formula	space group	method	result
Rb$_{3}$Ti$_{2}$Cl$_{9}$	Cmc2$_{1}$	r2SCAN+U+rVV10	hole mass (along b) 5.0 m_e; hole mass (along a) 18 m_e; hole mass (along c) 34 m_e
Na$_{4}$ScSbO$_{6}$	C2	r2SCAN meta-GGA	hole mass (at 5° from a) 4.5 m_e; hole mass (at 5° from the normal to the ab plane) 7.1 m_e; hole mass (along b) 11 m_e